Calculated properties

optB88-vdW//rev-vdW-DF2 run on H2 on Cl-precovered Rh(111) (7.0 Cl/nm²), simulation cell of 1.01 nm² in the surface plane (remark: the same calculation in rev-vdW-DF2 missed its lab check on clean surfaces) finished: adsorption energy (negative if bound) = -0.05 eV
r2SCAN+rVV10 run on atomic F adsorbed on chlorinated monoclinic HfO2(-111), with 2.3 terminal Cl and 6.9 bridging Cl per nm², coverage 0.76 per nm² (remark: not checked against measurements) finished: adsorption energy (negative if bound) = -3.25 eV, adsorption energy (against half a free F2 molecule) = -2.39 eV